First-principles data

r2SCAN+rVV10 predicts that a nonpolar o-phase (Pbcn) HfO2 (111) film with 8 layers of metal ions and vacuum on both sides (indices based on a 4.9 × 5.7 × 5.2 Å unit cell, bare surfaces) (remark: not checked against measurements; the k-mesh can miss a band edge) has an IP (average of both sides) of 7.04 eV, an electron affinity E_vac − E_C (avg. of both sides) of 2.52 eV and a calculated energy band gap (counting any surface states) of 4.52 eV.